Calculated properties

C13H8Br2O (Ccc2) was studied in r2SCAN+rVV10, where its energy of formation equals -0.03 eV per atom.

LaPt2Cu (R-3m, rhombohedral) was studied in r2SCAN meta-GGA, where its energy of formation equals -0.80 eV per atom.

Ni3Ag5 (Cmmm) was studied in r2SCAN meta-GGA, where its energy of formation equals 0.29 eV per atom.

Within r2SCAN meta-GGA, Hf2ZrCo2Si3 (Cmcm, orthorhombic) is found to have an energy of formation of -0.83 eV per atom.